Within r²SCAN, Sc11Pd4Ag9 (space group Cmmm) is found to have a shortest Sc–Pd distance of 2.68 Å, a shortest Pd–Ag distance of 2.85 Å and a shortest Sc–Ag distance of 2.90 Å.